Calculated properties

Compound	Symmetry	System	Method	Result	experiment
digallium pentatelluride	I4/m	+2.25% [100] uniaxial strain	MACE-MPA-0 (machine-learned potential)	average volume per atom 33.5 Å³ per atom	-
MgMoS₄	P2/c	-	GGA-PBEsol	lowest optical phonon frequency at Γ (imaginary shown as negative) 42.75 cm^-1	-
SnSi₁₁	P4̄m2	using the GeSi₁₁ cell parameters	GFN1-xTB (tight binding)	calculated bandgap 0.26 eV	-
Al₂S₂ClBr	Cm	-	rSCAN	calculated min. direct gap 3.820 eV	-
Hf₂Ru	P4/mmm	-	GAM	lowest optical phonon frequency at Γ (imaginary shown as negative) 73.95 cm^-1	-
MgS	P63mc	-	GGA-PBEsol	lowest optical phonon frequency at Γ (imaginary shown as negative) 17.50 cm^-1; orientationally averaged electronic relative permittivity εr,∞ 4.144; direction-averaged n(0) 2.036; birefringence Δn (ne − no) 0.003	MgS (B1, Fm-3m): refractive index = 2.271 (at 589 nm); MgS (rock-salt, Fm-3m): electronic permittivity = 5.11
Mg₄Rh₂SnGe	P6̄m2	-	HSE12	N(E) within ~0.2 eV of EF 0.245 states/eV per atom	-
Ba₂Rh	P3̄m1	-	SOGGA	average volume per atom 39.2 Å³ per atom	-
Ti₂Ta₂C₃	C2/m	using the Cr₂Ta₂C₃ cell parameters	r²SCAN	N(E) within ~0.2 eV of EF 0.192 states/eV per atom	-
TaAu₂	I4/mmm	-	optB88-vdW	E_f -0.01 eV per atom	-
NbS2	Cm	-	LDA	N(E) within ~0.4 eV of EF 0.711 states/eV per atom	-
ordered Cd₀.₅Hg₀.₅Te	Pmc2₁	-	HSE06	E_f -0.43 eV per atom	-